Calculated properties

Q: What does rev-vdW-DF2 give for the reaction Ni(Me-amd)2* → Ni(CH3NC(CH3)NCH2)(Me-amd)* + H* on Ni-terminated δ-Ni2Si(100) (axes b < a < c) (Me-amd: N,N'-dimethylacetamidinate)?
A: The C-H distance in the transition state (breaking bond) is 1.74 Å, the magnitude of the transition state's imaginary frequency (rigid slab) is 701 cm-1, the net Bader charge on the adsorbate in the transition state is -0.70 e and the zero-point correction to the forward barrier is -0.14 eV.

Task: estimate the optB88-vdW//r²SCAN+rVV10 result for the reaction N-[C2H6ClSi]* + Hf(NMe2)4 → N-Hf(NMe2)3* + [C2H6ClSi]NMe2 (Hf(NMe2)4 = tetrakis(dimethylamido)hafnium) at a full inhibitor layer of dichlorodimethylsilane (bound by SiMe2Cl2 + H* → SiC2H6Cl* + HCl; 2.6 per nm²) on amorphous Si₃N₄, surface groups: 4.3 NH₂/nm² + 4.3 NH/nm² (1.16 nm² cell) (remark: not checked against measurements; from a constrained structure, not a true saddle; its edge-sharing tetrahedra may be unusually reactive; one patch of a glass that a learned potential made; the slab has a lower form).
Answer: transition-state energy (relative to the separated reactants) 3.69 eV and activation barrier (from the adsorbed state) 4.72 eV

Task: estimate the ωB97M-V//ωB97X-D3(BJ) result for gaseous TaCl5(NMe3) (name: pentachloro(trimethylamine)tantalum).
Answer: Ta 5d share of the extra electron's orbital in the relaxed anion 71 %, Cl 3p share of the extra electron's orbital in the relaxed anion 23 %, share of the extra electron's orbital in the relaxed anion that lies outside the free atoms' occupied shells 7 % and root-mean-square radius of the extra electron's orbital in the relaxed anion 1.7 Å

Task: estimate the transition-state theory on r²SCAN+rVV10 result for the reaction N-H* + MoCl5 → N-MoCl4* + HCl on AlN(0001) fully covered by NH₂ and NH₃ in a 3:1 ratio, one per top Al site (1.00 nm² cell, gas at 10 Pa) (remark: this method missed its lab check on sticking probabilities; a lower path may exist; a proton moves first, over the path's highest saddle; includes a surface proton's move; other bonds change too; the polar slab has an unscreened field).
Answer: Arrhenius activation energy of the reaction from the adsorbed state (250 °C) 0.56 eV, log10 of the prefactor of the reaction from the adsorbed state in s⁻¹ (250 °C) 13.6 and log10 of the rate constant of the reaction from the adsorbed state in s⁻¹ (250 °C) 8.2

Task: estimate the PBEsol result for Al-doped antipolar orthorhombic Pbca Hf₀.₅Zr₀.₅O₂ with 6.25% Al on the cation sites and 1.56% charge-compensating O vacancies on the O sites (clamped to the polar phase's (111) plane at 0% biaxial strain, in its own lowest orientation, one quasi-random Hf15Zr15Al2O63 cell) (remark: not checked against measurements).
Answer: shortest edge of the pseudocubic cell 4.987 Å, middle edge of the pseudocubic cell 5.051 Å and longest edge of the pseudocubic cell 5.212 Å

Task: estimate the RPBE//r²SCAN+rVV10 result for the reaction C5H14NSi* + NH3 → SiMe3(NMe2) + NH2* at a full inhibitor layer of (dimethylamino)trimethylsilane (bound by SiMe3(NMe2) → SiC5H14N* + ½ H2; 1.9 per nm²) on bare Ru(0001) (1.57 nm² cell) (remark: r2SCAN+rVV10 missed its lab check on layers' densities and losses).
Answer: activation barrier (from the adsorbed state) 1.49 eV, transition-state energy (relative to the separated reactants) 1.55 eV, reaction energy (from the separated reactants to the adsorbed products) -0.02 eV, reaction energy (from the separated reactants to the separated products) -1.12 eV and desorption energy of the gaseous product -1.10 eV

Q: What does transition-state theory on r²SCAN+rVV10 give for the reaction O-H* + Si(nPr)(OMe)3 → O-Si(nPr)(OMe)2* + MeOH (Si(nPr)(OMe)3 = trimethoxy(propyl)silane) on hydroxylated monoclinic ZrO₂(-111) with 4.5 bridging OH nm⁻² (1.33 nm² cell, gas at 10 Pa) (remark: this method missed its lab check on sticking probabilities)?
A: The log10 of the reverse rate constant in s⁻¹ (250 °C) is 8.2 and the log10 of the reaction probability per collision (250 °C) is 0.0.

Task: estimate the r²SCAN with semicore states result for a Ga atom (bonded to 6 O at 1.87 to 2.33 Å) in amorphous oxide of In and Ga in the atomic ratio 1:1 (defect-free, quenched sample 4) (remark: such values missed their lab check; a learned potential made the glass; the sign means little, as η is near 1).
Answer: quadrupole coupling C_Q of ⁷¹Ga 16.3 MHz